KReF6 (Fm-3m) | HLE17 | net magnetic moment μ 0.25 μB/atom
NbO-type MoN | DFT-r2SCAN | aggregate shear-wave velocity VS 5.074 km/s | Debye temperature from elastic constants 743.2 K